{"compound": "In2TeSe2", "space_group": "I41md", "system": "hole carriers", "method": "HSE06 + SOC", "Seebeck coefficient at 600 K (doping 1e+18 per cm³) [μV/K]": 574, "Seebeck coefficient at 600 K (doping 1e+19 per cm³) [μV/K]": 379, "Seebeck coefficient at 600 K (doping 1e+20 per cm³) [μV/K]": 204, "Seebeck coefficient at 600 K (doping 1e+21 per cm³) [μV/K]": 90}
{"compound": "La2Ti2O7 (lanthanum dititanate)", "space_group": "Cmc21", "system": "hole carriers", "method": "r2SCAN + SOC", "Seebeck coefficient at 600 K (doping 1e+18 per cm³) [μV/K]": 783, "Seebeck coefficient at 600 K (doping 1e+19 per cm³) [μV/K]": 585, "Seebeck coefficient at 600 K (doping 1e+20 per cm³) [μV/K]": 387, "Seebeck coefficient at 600 K (doping 1e+21 per cm³) [μV/K]": 193}
{"compound": "cesium silver indium chloride double perovskite", "system": "electrons in the conduction band", "method": "HSE06 + SOC", "Seebeck coefficient at 600 K (doping 1e+18 per cm³) [μV/K]": -426, "Seebeck coefficient at 600 K (doping 1e+19 per cm³) [μV/K]": -234, "Seebeck coefficient at 600 K (doping 1e+20 per cm³) [μV/K]": -81}
{"compound": "Li4TiO4 (lithium orthotitanate)", "space_group": "Cmcm", "system": "electrons in the conduction band", "method": "r2SCAN + SOC", "remark": "The electrons are so heavy that they may hop rather than move in bands, which the calculation assumes", "Seebeck coefficient at 600 K (doping 1e+18 per cm³) [μV/K]": -808, "Seebeck coefficient at 600 K (doping 1e+19 per cm³) [μV/K]": -610, "Seebeck coefficient at 600 K (doping 1e+20 per cm³) [μV/K]": -411, "Seebeck coefficient at 600 K (doping 1e+21 per cm³) [μV/K]": -211}
{"compound": "SnIn2Te", "space_group": "I-42d", "system": "electrons in the conduction band", "method": "HSE06 + SOC", "Seebeck coefficient at 600 K (doping 1e+18 per cm³) [μV/K]": -138, "Seebeck coefficient at 600 K (doping 1e+19 per cm³) [μV/K]": -64}
{"compound": "corundum-type indium(III) sulfide", "system": "electrons in the conduction band", "method": "r2SCAN + SOC", "Seebeck coefficient at 600 K (doping 1e+18 per cm³) [μV/K]": -300, "Seebeck coefficient at 600 K (doping 1e+19 per cm³) [μV/K]": -128}
{"compound": "Zn3CaO4", "space_group": "Amm2", "system": "electrons in the conduction band", "method": "HSE06 + SOC", "Seebeck coefficient at 600 K (doping 1e+18 per cm³) [μV/K]": -424, "Seebeck coefficient at 600 K (doping 1e+19 per cm³) [μV/K]": -232, "Seebeck coefficient at 600 K (doping 1e+20 per cm³) [μV/K]": -81}
{"compound": "K3VO10S2", "space_group": "P21", "system": "electrons in the conduction band", "method": "r2SCAN + SOC", "remark": "The electrons are so heavy that they may hop rather than move in bands, which the calculation assumes", "Seebeck coefficient at 600 K (doping 1e+18 per cm³) [μV/K]": -862, "Seebeck coefficient at 600 K (doping 1e+19 per cm³) [μV/K]": -664, "Seebeck coefficient at 600 K (doping 1e+20 per cm³) [μV/K]": -465, "Seebeck coefficient at 600 K (doping 1e+21 per cm³) [μV/K]": -268}
{"compound": "CuCl (cuprous chloride)", "space_group": "Pa-3", "system": "hole carriers", "method": "r2SCAN + SOC", "remark": "The undoped crystal's own electrons and holes change the coefficient by 10 μV/K or more up to 10¹⁸ per cm³ at 600 K and up to 10¹⁹ at 900 K, and the second set's often at heavier doping and lower temperature too. Those values, of which some even have their sign reversed, hang on the gap, and on giving electrons and holes the same relaxation time. r2SCAN usually makes a gap too narrow. HSE06 gives these bands a gap of 2.13 eV", "Seebeck coefficient at 600 K (doping 1e+18 per cm³) [μV/K]": 756, "Seebeck coefficient at 600 K (doping 1e+19 per cm³) [μV/K]": 603, "Seebeck coefficient at 600 K (doping 1e+20 per cm³) [μV/K]": 407, "Seebeck coefficient at 600 K (doping 1e+21 per cm³) [μV/K]": 218}
{"compound": "MoSeS (molybdenum sulfide selenide)", "space_group": "P-3m1", "system": "hole carriers", "method": "r2SCAN + SOC", "remark": "The undoped crystal's own electrons and holes change the coefficient by 10 μV/K or more up to 10¹⁹ per cm³ at 900 K, and the second set's often at heavier doping and lower temperature too. Those values hang on the gap, and on giving electrons and holes the same relaxation time. r2SCAN usually makes a gap too narrow. HSE06 gives these bands a gap of 1.29 eV", "Seebeck coefficient at 600 K (doping 1e+18 per cm³) [μV/K]": 577, "Seebeck coefficient at 600 K (doping 1e+19 per cm³) [μV/K]": 383, "Seebeck coefficient at 600 K (doping 1e+20 per cm³) [μV/K]": 191, "Seebeck coefficient at 600 K (doping 1e+21 per cm³) [μV/K]": 37}
{"compound": "CuYBaS3", "space_group": "Cmcm", "system": "electrons in the conduction band", "method": "HSE06 + SOC", "Seebeck coefficient at 600 K (doping 1e+18 per cm³) [μV/K]": -515, "Seebeck coefficient at 600 K (doping 1e+19 per cm³) [μV/K]": -319, "Seebeck coefficient at 600 K (doping 1e+20 per cm³) [μV/K]": -141}
{"compound": "Mg4BaSi3", "space_group": "P4/mmm", "system": "electrons in the conduction band", "method": "r2SCAN + SOC", "remark": "The undoped crystal's own electrons and holes change the coefficient by 10 μV/K or more up to 10²⁰ per cm³ at 300 K, up to 10²⁰ at 600 K and up to 10²⁰ at 900 K, and the second set's often at heavier doping and lower temperature too. Those values, of which some even have their sign reversed, hang on the overlap, and on giving electrons and holes the same relaxation time. r2SCAN can close a real gap. HSE06 gives these bands no gap", "Seebeck coefficient at 600 K (doping 1e+18 per cm³) [μV/K]": 41, "Seebeck coefficient at 600 K (doping 1e+19 per cm³) [μV/K]": 40, "Seebeck coefficient at 600 K (doping 1e+20 per cm³) [μV/K]": 27, "Seebeck coefficient at 600 K (doping 1e+21 per cm³) [μV/K]": -39}
{"compound": "Ag2SnSiTe4", "space_group": "Fmm2", "system": "holes", "method": "r2SCAN + SOC", "remark": "The undoped crystal's own electrons and holes change the coefficient by 10 μV/K or more up to 10¹⁸ per cm³ at 600 K and up to 10¹⁹ at 900 K, and the second set's often at heavier doping and lower temperature too. Those values, of which some even have their sign reversed, hang on the gap, and on giving electrons and holes the same relaxation time. r2SCAN usually makes a gap too narrow. HSE06 gives these bands a gap of 0.70 eV", "Seebeck coefficient at 600 K (doping 1e+18 per cm³) [μV/K]": 358, "Seebeck coefficient at 600 K (doping 1e+19 per cm³) [μV/K]": 417, "Seebeck coefficient at 600 K (doping 1e+20 per cm³) [μV/K]": 234, "Seebeck coefficient at 600 K (doping 1e+21 per cm³) [μV/K]": 90}
{"compound": "Ba(BrO3)2", "space_group": "C2/c", "system": "electrons", "method": "r2SCAN + SOC", "Seebeck coefficient at 600 K (doping 1e+18 per cm³) [μV/K]": -719, "Seebeck coefficient at 600 K (doping 1e+19 per cm³) [μV/K]": -521, "Seebeck coefficient at 600 K (doping 1e+20 per cm³) [μV/K]": -323, "Seebeck coefficient at 600 K (doping 1e+21 per cm³) [μV/K]": -127}
{"compound": "Sr2(NO3)(OH)3", "space_group": "P-62m", "system": "electrons", "method": "r2SCAN + SOC", "Seebeck coefficient at 600 K (doping 1e+18 per cm³) [μV/K]": -710, "Seebeck coefficient at 600 K (doping 1e+19 per cm³) [μV/K]": -512, "Seebeck coefficient at 600 K (doping 1e+20 per cm³) [μV/K]": -316, "Seebeck coefficient at 600 K (doping 1e+21 per cm³) [μV/K]": -135}
{"compound": "AgKSe", "space_group": "P4/nmm", "system": "electrons in the conduction band", "method": "HSE06 + SOC", "Seebeck coefficient at 600 K (doping 1e+18 per cm³) [μV/K]": -381, "Seebeck coefficient at 600 K (doping 1e+19 per cm³) [μV/K]": -193, "Seebeck coefficient at 600 K (doping 1e+20 per cm³) [μV/K]": -63}
{"compound": "V2ZrCaO8", "space_group": "I-4m2", "system": "electrons in the conduction band", "method": "r2SCAN + SOC", "Seebeck coefficient at 600 K (doping 1e+18 per cm³) [μV/K]": -583, "Seebeck coefficient at 600 K (doping 1e+19 per cm³) [μV/K]": -386, "Seebeck coefficient at 600 K (doping 1e+20 per cm³) [μV/K]": -197, "Seebeck coefficient at 600 K (doping 1e+21 per cm³) [μV/K]": -62}
{"compound": "strontium feldspar (SrAl2Si2O8)", "system": "electrons in the conduction band", "method": "r2SCAN + SOC", "Seebeck coefficient at 600 K (doping 1e+18 per cm³) [μV/K]": -486, "Seebeck coefficient at 600 K (doping 1e+19 per cm³) [μV/K]": -290, "Seebeck coefficient at 600 K (doping 1e+20 per cm³) [μV/K]": -118}
{"compound": "C6H6CdN4O4", "space_group": "P-1", "system": "electrons in the conduction band", "method": "r2SCAN + SOC", "remark": "The electrons are so heavy that they may hop rather than move in bands, which the calculation assumes", "Seebeck coefficient at 600 K (doping 1e+18 per cm³) [μV/K]": -730, "Seebeck coefficient at 600 K (doping 1e+19 per cm³) [μV/K]": -532, "Seebeck coefficient at 600 K (doping 1e+20 per cm³) [μV/K]": -333, "Seebeck coefficient at 600 K (doping 1e+21 per cm³) [μV/K]": -128}
{"compound": "Cs2NaGaF6", "space_group": "R-3m", "system": "holes", "method": "r2SCAN + SOC", "remark": "The holes are so heavy that they may hop rather than move in bands, which the calculation assumes", "Seebeck coefficient at 600 K (doping 1e+18 per cm³) [μV/K]": 901, "Seebeck coefficient at 600 K (doping 1e+19 per cm³) [μV/K]": 702, "Seebeck coefficient at 600 K (doping 1e+20 per cm³) [μV/K]": 504, "Seebeck coefficient at 600 K (doping 1e+21 per cm³) [μV/K]": 308}
{"compound": "Mg7Ba6F26", "space_group": "Immm", "system": "electrons in the conduction band", "method": "r2SCAN + SOC", "Seebeck coefficient at 600 K (doping 1e+18 per cm³) [μV/K]": -499, "Seebeck coefficient at 600 K (doping 1e+19 per cm³) [μV/K]": -303, "Seebeck coefficient at 600 K (doping 1e+20 per cm³) [μV/K]": -127}
{"compound": "C6H4Ag2N4", "space_group": "P21/c", "system": "hole carriers", "method": "r2SCAN + SOC", "Seebeck coefficient at 600 K (doping 1e+18 per cm³) [μV/K]": 752, "Seebeck coefficient at 600 K (doping 1e+19 per cm³) [μV/K]": 554, "Seebeck coefficient at 600 K (doping 1e+20 per cm³) [μV/K]": 357, "Seebeck coefficient at 600 K (doping 1e+21 per cm³) [μV/K]": 179}
{"compound": "BaS", "space_group": "Pm-3m", "system": "holes", "method": "HSE06 + SOC", "Seebeck coefficient at 600 K (doping 1e+18 per cm³) [μV/K]": 691, "Seebeck coefficient at 600 K (doping 1e+19 per cm³) [μV/K]": 493, "Seebeck coefficient at 600 K (doping 1e+20 per cm³) [μV/K]": 300, "Seebeck coefficient at 600 K (doping 1e+21 per cm³) [μV/K]": 137}
{"compound": "BaMgP2O7 (barium magnesium pyrophosphate)", "space_group": "P21/c", "system": "hole carriers", "method": "r2SCAN + SOC", "remark": "The holes are so heavy that they may hop rather than move in bands, which the calculation assumes", "Seebeck coefficient at 600 K (doping 1e+18 per cm³) [μV/K]": 809, "Seebeck coefficient at 600 K (doping 1e+19 per cm³) [μV/K]": 611, "Seebeck coefficient at 600 K (doping 1e+20 per cm³) [μV/K]": 413, "Seebeck coefficient at 600 K (doping 1e+21 per cm³) [μV/K]": 215}